At the transition-state theory on HSE06-D3(BJ)//r²SCAN+rVV10 level, 1,2-ethanedithiol adsorbed on a-SiO2 (4.1 OH/nm²) (cell footprint 1.45 nm²) (remark: not checked against measurements; one patch of a glass that a learned potential made; the slab has a lower form) shows a Arrhenius activation energy of molecular desorption (250 °C) of 0.91 eV, a log10 of the rate constant of molecular desorption in s⁻¹ (150 °C) of 5.7, a log10 of the rate constant of molecular desorption in s⁻¹ (250 °C) of 7.8, a log10 of the rate constant of molecular desorption in s⁻¹ (350 °C) of 9.1 and a log10 of the rate constant of molecular desorption in s⁻¹ (450 °C) of 10.1.
At the r²SCAN with a full core hole level, an O atom (neighbours Ga at 1.84 Å (which has 4 O), Zn at 1.93 Å (4 O), Zn at 2.05 Å (4 O), Zn at 2.27 Å (6 O)) in a-InGaZnO4 (quenched, defect-free, sample ID 7, 1 eV broadening applied, energy calibrant: measured ZnO peak) (remark: not checked against measurements; a learned potential made the glass) shows a peak cross-section of the O K-edge absorption (1st of 3 peaks) of 1.42 Mb, a peak cross-section of the O K-edge absorption (2nd of 3 peaks) of 0.90 Mb and a peak cross-section of the O K-edge absorption (3rd of 3 peaks) of 0.58 Mb.
According to scalar-relativistic r²SCAN, a pair of neutral C and Cr atoms in vacuum (lowest state found, a positive value means Cr is the positive end of the dipole) has a dipole moment (1.4 Å apart) of 5.09 D.
At the r2SCAN level, Zr_Pb in tetragonal lead titanate shows a Bader charge of the Zr atom (defect charge +2) of 2.72 e.
At the PBEsol on r²SCAN+rVV10 geometries level, a freestanding ZrO2 membrane with (-111) faces and 6 cation layers, derived from the monoclinic P21/c polymorph (unpassivated, 44 Å² cell containing 2 Y_Zr and 1 oxygen vacancy, dopants in the second cation layer from the surface) (remark: not checked against measurements) shows a solution energy (taking up bixbyite Y2O3 and giving off monoclinic ZrO2) of 0.392 eV per Y and a change on doping in the vacuum-level step (face near the dopants minus far face) of -0.47 eV.
At the HSE06 on r²SCAN+rVV10 geometries level, samarium-doped tetragonal HfO2 (space group P42/nmc) with Sm on 12.5% of its cation sites and compensating vacancies on 3.12% of its O sites (relaxed lattice parameters and positions (zero stress), one Hf28Sm4O62 SQS, no configurational averaging) (remark: the same calculation in r2SCAN+rVV10 missed its lab check; the tetragonal cell is distorted, and is tetragonal only on average; nearer to cubic than to tetragonal) shows an energy relative to the polar Pca21 phase of -13.2 meV per formula unit.
At the r²SCAN + Boltzmann transport with a constant mean free path level, orthorhombic BaCd2 in Imma (structure optimized with r2SCAN, axes chosen so that c > b > a) (remark: not checked against measurements) shows a transverse orbital magnetoresistance Δρ/ρ (averaged over three axes, with field times mean free path at 100 T nm) of 4.8 %, a transverse orbital magnetoresistance Δρ/ρ (averaged over three axes, with field times mean free path at 1000 T nm) of 93 %, a longitudinal orbital magnetoresistance Δρ/ρ (averaged over three axes, with field times mean free path at 100 T nm) of 2.4 % and a longitudinal orbital magnetoresistance Δρ/ρ (averaged over three axes, with field times mean free path at 1000 T nm) of 29 %.
At the r²SCAN+rVV10 level, the reaction N-SiCl3* + N2H4 → N-SiCl2(NHNH2)* + HCl (co-reactant's ligand exchange; following N-H* + SiCl4 → N-SiCl3* + HCl; the grafted Si is bonded to one NH of the surface) on β-Si3N4(0001) substrate with reactive-site densities of 6.0 NH2/nm² and 6.0 NH/nm² (cell cross-section 1.50 nm² parallel to the surface) (remark: this method missed its lab check on barriers; other bonds change too) shows a reverse barrier (from the adsorbed products) of 0.89 eV and an overall barrier (largest rise from any state to a later one, desorption included) of 1.19 eV.
According to HSE06 on r²SCAN geometries, a Ga atom (bonded to 5 O; to 4 O without the defect; 2.53 Å from the defect) at interstitial H (charge -1; as a hydroxyl; nearest metals Zn at 2.4 Å, Ga at 2.5 Å, Zn at 2.6 Å, In at 2.8 Å and In at 3.0 Å) in amorphous In-Ga-Zn-O (In:Ga:Zn = 5:1:6) (remark: such values missed their lab check; a learned potential made the glass; it may ionize in a larger cell; metals trap two of the electrons, and in HSE06 such forms are almost never as stable as charge +1) has a quadrupole coupling C_Q of ⁷¹Ga of 18.9 MHz.
At the PBEsol level, perovskite-phase CaTiO3 ((001) film at -1% biaxial strain, space group Pm, pseudocubic axes a ≤ b, single domain at 0 K and fixed strain) (remark: the same calculation in r2SCAN+rVV10 missed its lab check; functionals disagree on whether it's polar; seems to include a switch that may be irreversible; the cell is polar, so this may be a frozen ferroelectric's response; r2SCAN+rVV10 missed a lab check of how strain shifts anatase's soft mode; r2SCAN+rVV10 overestimates undoped CaTiO3's permittivity) shows a polarization induced by 1 MV/cm (normal to the film, in the softer sense) of 37.90 μC/cm² and an energy density stored at 1 MV/cm (normal to the film, in the softer sense) of 3.34 J/cm³.
At the LAK on r²SCAN geometries level, a Ga atom (neighbours O at 1.82, 1.83, 1.87 and 1.87 Å; nearest metal Ga at 3.05 Å; 4.28 Å from the defect) at an O vacancy holding one H (charge 0; as H on metal; the missing O was bonded to 3 Ga; nearest metals Ga at 1.7 Å, Ga at 2.2 Å, Ga at 2.3 Å, Zn at 3.2 Å and Ga at 3.5 Å) in amorphous Ga-Zn mixed oxide with a molar Ga-to-Zn ratio of 5:1 (remark: not checked against measurements; a learned potential made the glass; the isotropic part lacks core polarization; this form is never the stable one in HSE06) shows an isotropic ⁶⁹Ga hyperfine coupling of 82.0 MHz, a principal ⁶⁹Ga hyperfine value (smallest in size) of 79.3 MHz, a principal ⁶⁹Ga hyperfine value (middle in size) of 79.4 MHz and a principal ⁶⁹Ga hyperfine value (largest in size) of 87.4 MHz.
At the PBEsol ΔSCF on r²SCAN+rVV10 geometries level, an N atom (bonded to H and 2 Si, and to Hf of the surface; donating an H bond to O) of intact adsorbed SiMe3(NHSiMe3) on monoclinic HfO2(-111) hydroxylated to 2.3 bridged and 2.3 terminal OH groups/nm² (0.76 nm⁻² coverage) (remark: not checked against measurements) shows a core-level N 1s binding-energy shift (relative to N bonded to H and 2 Si in gaseous SiMe3(NHSiMe3)) of 0.06 eV.